First-principles data

Task: estimate the r2SCAN+rVV10 result for the reaction 1/2 I2(g) → I(surface) on initially clean TiN(100) after adsorption of 1.4 I atoms per nm² (simulation cell with a 0.71 nm² cross-section parallel to the surface) (remark: not checked against measurements).
Answer: coverage-averaged reaction energy, 0 → this coverage -2.12 eV

Q: What does HSE06 ΔSCF on r2SCAN+rVV10 geometries give for a C atom (in C2H3O2; bonded to 2 O and C) of reacted acetic acid (split into C2H3O2 (on Al) and H (on O)) on clean (1-102)-oriented α-Al2O3 surface (at a coverage of 0.82/nm²) (remark: other products may be lower; less sure, as electrons probably drifted into a level that the hole pulls down)?
A: The binding energy E_b of the carbon 1s level with respect to the vacuum level of the surface without adsorbates (calibrated to one measured line) is 294.83 eV.

Q: What does PBEsol on rescaled r2SCAN geometries give for an isolated [110] nanowire with a diameter of 2.03 nm, made of Al3Sc (scandium trialuminide) (space group No. 221) (110 atoms/cell, cell formula Al82Sc28, 300 K, I ∥ wire axis) (remark: not checked against measurements; a slightly lower magnetic state may exist)?
A: The conductance in the ballistic limit is 13.1 G₀, the ballistic conductance normalised to cross-sectional area is 0.314 ×10¹⁵ S/m², the per-area ballistic conductance ratio (G/A)/(G/A)_bulk is 0.545 and the bulk-normalized conductivity (CRTA, same τ as bulk) is 0.185.

Task: estimate the HSE06 on r2SCAN geometries result for germanium on the silicon sublattice at the Si core of a basal 90° Shockley partial in SiC (carborundum) (space group No. 186) (4H polytype, Burgers vector 1/3⟨1-100⟩, line along ⟨11-20⟩, glide plane (0001), core structure: glide set, with the double-period reconstruction, one defect per 12.3 Å of line) (remark: the same calculation in r2SCAN missed its lab check in Si).
Answer: defect–dislocation binding energy for q = 0, positive for attraction 0.26 eV

Q: What does r2SCAN+rVV10 give for the reaction O-Si(SiCl3)Cl2* + iPrOH → O-Si(SiCl3)Cl(OiPr)* + HCl (co-reactant's ligand exchange; following O-H* + Si2Cl6 → O-Si(SiCl3)Cl2* + HCl; the grafted Si is bonded to one O of the surface; SiCl3 = trichlorosilyl) on α-cristobalite SiO2(101) at a hydroxyl coverage of 4.9 nm⁻² (one OH per silanol Si) (calculated in a cell of 1.63 square nanometers)?
A: The product bond length r(Si–O) for the newly formed bond is 1.63 Å and the product bond length r(H–O) for the newly formed bond is 0.97 Å.

Task: estimate the rev-vdW-DF2 result for the reaction MoF6* → MoF5* + F* on Mo(321) precovered with 10.8 O per nm² (1.11 nm² cell) (remark: this method missed its lab check on clean surfaces' barriers; the layer rearranges into a higher form than its reference, and a lower one may exist; further bonds break past the saddle).
Answer: TS energy vs. gas-phase reactant -1.36 eV

Task: estimate the r2SCAN ΔSCF on r2SCAN+rVV10 geometries result for an N atom (in C6H18HfN3; bonded to 2 C and Hf, and to Ti of the surface; one of 2 alike) of reacted Hf(NMe2)4 (split into C6H18HfN3 (on O and Ti) and C2H6N (on Ti)) on bare r-TiO2(110) (rutile phase) (at a coverage of 0.87/nm²) (remark: its lab check passed, but had no case like this; other products may be lower).
Answer: binding energy E_b of the nitrogen 1s level with respect to the vacuum level of the surface without adsorbates (calibrated to one measured line) 403.91 eV

Q: What does DFT-PBEsol give for polar orthorhombic HfO2 (space group 29) with cation-site Gd at 6.25% and compensating O vacancies on 1.56% of the O sublattice (ε = -1% (biaxial), (001) film, Hf30Gd2O63 SQS supercell, uniform P reversal along the tetragonal-mediated path) (remark: the same calculation in r2SCAN+rVV10 missed its lab check; the tetragonal structure is distorted; real films switch at far lower fields)?
A: The theoretical intrinsic coercivity from the steepest slope of the polarization-reversal path, forward is 18.9 MV/cm and the E_c,int from the path's maximum slope, backward direction is 9.8 MV/cm.

Q: What does RPBE ΔSCF on r2SCAN+rVV10 geometries give for a Cl atom (bonded to 3 Co of the surface) of the adsorbed product of the step BCl3 → BCl2* + Cl* on bare Co(0001) (coverage 1.19 per nm²) (remark: not checked against measurements; the product may have lower forms)?
A: The Cl 2p3/2 binding energy shift relative to Cl bonded to B in gas-phase BCl3 (work function of the adsorbate-free surface added) is -3.25 eV.

Q: What does DFT-HSE06 give for the yttrium–vacancy complex (Y_{Zr}–V_{O}) in ordered Hf0.5Zr0.5O2 (space group No. 7) (1Hf+2Zr-coordinated O site (mean 2.11 Å), net spin polarization 1 μB in the -2 charge state and 0 μB in the -3 charge state) (remark: one charge is never the lowest (negative U); the pair isn't bound at some charges; such barriers missed their lab check, and real ones can be far lower)?
A: The classical barrier for electron capture at charge state -2 (configuration-coordinate diagram) is 0.06 eV and the Marcus barrier for electron capture in charge state -2 is 0.06 eV.

Q: What does DFT-r2SCAN give for the fcc Cu Σ11 (332)[1-10] symmetric tilt GB with P at the boundary (taking the place of copper atoms, 3.34 solute atoms per square nanometre)?
A: The shortest P-Cu contact is 2.31 Å, the smallest distance between two P atoms is 2.53 Å, the net Bader charge of the P solute atom is -0.47 e and the Δδ_n (normal expansion, relative to clean GB) is -0.07 Å.

Task: estimate the RPBE//r2SCAN+rVV10 result for the etch step (*Si)2(*SiH)Si• + C2F6(g) → (*Si)2(*SiH)SiF + CF3(CF2)(g) (the dangling bond taking F from C2F6) on H-terminated Si(100)-(2×1) (one H per dimer atom) (computational cell spanning 1.18 nm² in the surface plane) (remark: not checked against measurements).
Answer: E_ads = E(surface + reactant) − E(surface) − E(reactant) 0.18 eV, E(separated products) − E(separated reactants) -0.51 eV, energy of reaction from infinitely separated reactants to surface-bound products prior to desorption -0.37 eV and desorption energy of the gas-phase product -0.14 eV

Task: estimate the r2SCAN-D4//rev-vdW-DF2 result for the sublimation In2(tBu)4(C2H6NO)2(s) → In2(tBu)4(C2H6NO)2(g) (C2H6NO has SMILES CN(C)[O-]) (molecular solid, P-1, 2 f.u. per primitive cell, assumed isostructural with the gallium analogue) (remark: the same calculation in rev-vdW-DF2 missed its lab check on differences between like compounds; the real compound may be bridged, and far less volatile).
Answer: static sublimation energy without vibrational contributions 128.1 kJ mol⁻¹, sublimation enthalpy at 298 K from the static energy with a −2RT correction 123.1 kJ mol⁻¹ and DFT-D4 dispersion term in the electronic sublimation energy 86.8 kJ mol⁻¹

Q: What does PBEsol on r2SCAN geometries give for vacancy-assisted bismuth migration in Re (rhenium) (space group No. 194) (on the Re sublattice, in a pair with one Re vacancy) (remark: not checked against measurements)?
A: The 3D migration barrier is 2.14 eV, the energy of the highest solute–vacancy exchange transition state above the lowest-energy solute–vacancy pair is 0.78 eV and the impurity–vacancy binding energy (positive if attractive) is 0.88 eV.

Task: estimate the rev-vdW-DF2 result for CH3F on Al/Cu-terminated θ-CuAl2(101) (remark: this method missed its lab check).
Answer: adsorption energy (negative values indicate binding) -0.21 eV and ΔE_form with CH4, HF and H2 gases as the energy reference 0.90 eV

Q: What does optB88-vdW//rev-vdW-DF2 give for the elementary step CNH* → NH* + C* on NiAl(100) with Al termination (remark: not checked against measurements)?
A: The reaction energy for separately adsorbed reactants and products is -0.92 eV.

Q: What does LAK on r2SCAN geometries give for an In atom (bonded to 5 O; 3.32 Å from the defect) at interstitial H (charge -1; as H on metal; nearest metals Zn at 1.7 Å, Zn at 1.8 Å, Ga at 3.1 Å, Zn at 3.1 Å and Ga at 3.2 Å) in In-Ga-Zn oxide (amorphous, 3:2:1 metal atomic ratio) (remark: such values missed their lab check, which had only other elements; a learned potential made the glass; usually not the lowest form at this charge)?
A: The C_Q (e²qQ/h) of ¹¹⁵In is 169 MHz.

Task: estimate the r2SCAN+rVV10 result for initially bare ZrN(100) after substitution of 7.2 N/nm² by O (simulation cell with a 0.84 nm² cross-section parallel to the surface).
Answer: mean Bader charge per added oxygen atom bonded to 5 Zr -1.47 e and mean bonded O-Zr interatomic distance, added O attached to 5 Zr 2.333 Å

Task: estimate the HSE06 on r2SCAN geometries result for a Ga atom (bonded to 4 O; 3.50 Å from the defect) at interstitial H (charge +1; as a hydroxyl; nearest metals Ga at 2.4 Å, Ga at 2.5 Å, In at 2.7 Å, Ga at 2.9 Å and Ga at 3.0 Å) in In-Ga-Zn oxide (amorphous, 2:3:1 metal atomic ratio) (remark: such values missed their lab check; a learned potential made the glass).
Answer: gallium-71 quadrupolar coupling C_Q 8.9 MHz

Q: What does PBEsol ΔSCF on HSE06+D3(BJ) geometries give for an S atom (bonded to 3 W at 2.38 to 2.39 Å; 3.0 Å from the defect's centre; 1.6 Å into the monolayer WS2 from the interface) at an O dangling bond (backed by two Hf) with Cl in place of the O (charge 0; 1.0 Å into the amorphous HfO2 from the interface) in a stack of amorphous HfO2 on monolayer WS2 (remark: atoms' shifts narrowly missed their lab check; one small model of the interface)?
A: The S 2p core-level shift (CLS) referenced to the same atom in the defect-free cell is -0.11 eV, the ΔE_B^initial(S 2p) vs. the same atom without the defect is -0.12 eV and the ΔE_B^final(S 2p), screening term only, vs. the same atom without the defect is 0.01 eV.

Task: estimate the r2SCAN+rVV10//rev-vdW-DF2 result for adsorbed cyclic CH2CH2CH2CHCHCH on the RuAl(110) surface exposing both Al and Ru (remark: the same calculation in rev-vdW-DF2 missed its lab check; the slab's lower magnetic state isn't used).
Answer: reaction energy of formation from gaseous CH4 and gaseous H2 4.67 eV

Q: What does PBEsol ΔSCF on r2SCAN+rVV10 geometries give for a surface Hf atom (bonded to 6 O, and to O of the adsorbate; 1.5 Å below the adsorbate-free surface's top heavy atom) beside the adsorbed product of the step O-ZnEt* + H2O → O-Zn(OH)* + C2H6 (earlier: ZnEt2 binds at O-H and loses Et as C2H6) on HfO2(-111) (monoclinic, hydroxylated, 2.3 terminal OH nm⁻² + 2.3 bridging OH nm⁻²) (at a coverage of 0.76/nm²) (remark: its lab check passed, but had no case like this; its calibration, in a metal, may not carry over; the product may have lower forms; less sure for a transition metal in a compound)?
A: The binding energy E_b of the hafnium 4f7/2 level with respect to the vacuum level of the surface without adsorbates (calibrated to one measured line) is 21.10 eV.

Task: estimate the PBEsol ΔSCF on r2SCAN geometries result for the niobium–vacancy complex (Nb_{Zr}–V_{O}) in monoclinic zirconium oxide (charge +1, on the O site with 3 Zr at 2.05 to 2.16 Å, atom: Zr with 6 O at 2.03 to 2.27 Å, 2.1 Å from the defect) (remark: such values missed their lab check, which had only other elements).
Answer: Zr 3d core-level shift (CLS) referenced to the ideal bulk crystal -0.47 eV

Task: estimate the DFT-r2SCAN result for manganese substituting for iridium (Mn_{Ir}) in IrSi (iridium monosilicide) (space group No. 62).
Answer: Mn Bader charge 0.67 e, μ(Mn) 3.22 Bohr magnetons, relaxation volume -0.3 Å^3, nearest Mn–Si separation 2.46 Å and nearest Mn–Ir separation 2.73 Å